BiN$_{2}$STi$_{4}$ (P$\bar{6}$m2) was studied in DFT (r2SCAN), where its lattice constant a equals 3.249 Å, its lattice constant c equals 12.02 Å, its density equals 6.956 g/cm³, its mean distance to the nearest neighbour equals 2.280 Å and its shortest distance between two atoms equals 2.112 Å.
Within DFT (LDA), the (11-20) surface of ZrPdAg (P63/mmc) (4.7 Å film) is found to have a density of states within about 0.2 eV of the Fermi level of 0.836 states/eV per atom.
Zr2Ta2AlC3 (P3m1) was studied in DFT (r2SCAN), where its density of states within about 0.4 eV of the Fermi level equals 0.314 states/eV per atom.
Within PET-MAD-S 1.6 (machine-learned potential), AlC$_{2}$GeNb$_{4}$ (P$\bar{6}$m2) is found to have a bulk modulus of 182 GPa.